Simulation summary

- Cu5NiSn3Sb3 (R3): PET-OMat-S (machine-learned potential) G_VRH 27.03 GPa, Young's modulus E in the Hill approximation 72.70 GPa, maximum phonon frequency at Γ (simulation cell) 219.8 cm⁻¹, ΔH_mix relative to Ni2SnSb (P-6m2) and Cu2SnSb (P-6m2) -1.832 meV per atom, Poisson's ratio ν_H in the Hill approximation 0.345, v_L (polycrystal) 3.792 km/s